4H-SiC (P63mc), interstitial Cu by r2SCAN with HSE06 band edges => (+/0) charge transition level above the VBM 3.09 eV